Calculated properties

We ran RPBE//rev-vdW-DF2 on Mo(C6H6)(CO)3* dissociation into Mo(CO)3* and C6H6* on Mo(110) with 9.1 preadsorbed NH per nm² (1.75 nm² cell) (remark: counts from the reactant's rearranged layer; the top may be too high, as its layer is in a higher form than the reactant's; only an estimate, as no saddle converged; the clean surface's value is doubtful) and found that its transition-state energy relative to that on the clean surface, both referenced to the gas phase is 2.73 eV.
When the reaction HCHO* → HCO* + H* on Rh(111) precovered with 1.9 (EtCp) per nm² (1.57 nm² cell) is calculated with RPBE//rev-vdW-DF2 (remark: the clean surface's cell may differ in width), the transition-state energy relative to that on the clean surface, both referenced to the gas phase is 0.28 eV.
We ran r2SCAN+rVV10//rev-vdW-DF2 on Ir(CH2CHCH2)3* dissociation into Ir(CH2CHCH2)2* and CH2CHCH2* on O-precovered Ir(111) (5.0 O/nm²) (1.61 nm² cell) (remark: the same calculation in rev-vdW-DF2 missed its lab check on clean surfaces' barriers; DFT didn't follow the whole path; the clean surface's value is doubtful; it binds differently on the clean surface) and found that its transition-state energy relative to that on the clean surface, both referenced to the gas phase is 0.09 eV.
We ran RPBE//rev-vdW-DF2 on CH3CH2OH* → CH3CHOH* + H* on Ru(0001) with 1.9 chd per nm² (1.59 nm² cell, chd: 1,3-cyclohexadiene) (remark: the clean surface's cell may differ in width) and found that its transition-state energy relative to that on the clean surface, both referenced to the gas phase is 0.39 eV.